DFT results

* Rh (fcc) sigma-9 (114)[11̄0] symmetric tilt boundary containing Ru, A = 1.23 nm² per solute: DFT (r2SCAN) (remark: this method missed its lab check) segregation energy at the most stable site, relative to a substitutional site in bulk Rh (negative = favorable segregation) -0.06 eV